Computed values

Sn$_3$WS$_2$Se$_3$ (P3m1, #156) | DFT-r2SCAN (remark: doubtful: it includes the strain energy of another functional's geometry) | formation enthalpy -0.18 eV per atom
K$_4$ZnSb$_2$ (R$\bar{3}$m, #166) | vdW-DF2 (remark: doubtful) | direction-averaged hole mass m$_h$ (harmonic mean) 1.562 mₑ
Co$_2$RhAl (P4/mmm, #123) | HISS | min. optical phonon freq. at Γ (imag. as negative) 194.1 cm-1
Ti$_2$Au$_3$Ag (P4mm, #99) | PET-OMat-S (machine-learned potential) (remark: without LO-TO splitting) | highest-frequency Γ mode without LO–TO splitting 237 cm-1
MgIr$_2$Ga (P4/mmm, #123), ε$_{biax}$ = +1.5% in the (100) plane | DFT-r2SCAN | min. optical phonon freq. at Γ (imag. as negative) 88.17 cm-1
CuNiP (P4/nmm, #129) | DFT-PBEsol (remark: without LO-TO splitting) | highest-frequency Γ mode without LO–TO splitting 398 cm-1
VPt (P2$_1$/m, #11) | revTPSS | near-Fermi-level density of states (DOS, window half-width ≈ 0.2 eV) 0.992 states/eV per atom | average Fermi velocity 3.172 10⁵ m/s
Ba$_2$Cd$_6$BiSb (Amm2, #38) | r2SCAN+SOC (remark: doubtful: it includes the strain energy of another functional's geometry) | formation enthalpy -0.50 eV per atom
Ga$_4$P$_2$AsSb (P3m1, #156), uniaxially strained by +2% along [1$\bar{1}$00] | GFN1-xTB (tight binding) | volume per atom 24.6 Å³ per atom
CsLiMnTe$_2$ (I$\bar{4}$m2, #119), ε$_{biax}$ = -0.8% in the (001) plane | DFT-HSE06 (remark: not the ground state) | calculated band gap E$_g$ 2.23 eV
Cs2Ag2TiS4 (C222) | DFT-PBEsol | min. optical phonon freq. at Γ (imag. as negative) 27.01 cm-1 | average ε$_∞$ 5.193 | orientationally averaged refractive index in the long-wavelength limit 2.279
La$_2$MgZnN (P4/mmm, #123), under 1.5 GPa pressure | DFT-r2SCAN | near-Fermi-level density of states (DOS, window half-width ≈ 0.2 eV) 0.666 states/eV per atom